Simulation summary

Compound & Space group & Case & Functional & Remark & Result \\
\hline
Dy$_2$O$_3$ & Ia-3, cubic & Se dopant on an O site (Se$_{\mathrm{O}}$) & r2SCAN & - & distance from the Se atom to its nearest neighbour, O (charge +6) 1.72 Å; displacement of the Se atom from the lattice site (charge +6) 2.40 Å; distance from the Se atom to its nearest neighbour, O (charge +4) 1.79 Å; displacement of the Se atom from the lattice site (charge +4) 2.03 Å; distance from the Se atom to its nearest neighbour, O (charge +2) 1.89 Å; displacement of the Se atom from the lattice site (charge +2) 1.35 Å \\
MgAl$_2$O$_4$ spinel & Fd-3m, cubic & Se dopant on an O site (Se$_{\mathrm{O}}$) & r2SCAN & this charge state isn't settled & distance from the Se atom to its nearest neighbour, O (charge +3) 1.85 Å; displacement of the Se atom from the lattice site (charge +3) 0.96 Å; distance from the Se atom to its nearest neighbour, Mg (charge +2) 2.45 Å; displacement of the Se atom from the lattice site (charge +2) 0.69 Å \\